formula, symmetry, system, theory, remark, formation energy ΔEf with the Fermi level at the center of the bandgap [eV], preferred defect charge q with the electron chemical potential at mid-gap [e], defect formation energy at the valence band maximum (q = +2) [eV], defect formation energy at the valence band maximum (q = +1) [eV], defect formation energy at the valence band maximum (q = 0) [eV], defect formation energy at the valence band maximum (q = -1) [eV]
ordered Mg₀.₇₅Cd₀.₂₅Te, No. 215, "antimony replacing cadmium, ordered alloy, chemical potentials referenced to the elemental phases", HSE06, not checked against measurements, 2.31, 1, 0.71, 0.93, 2.62, 4.74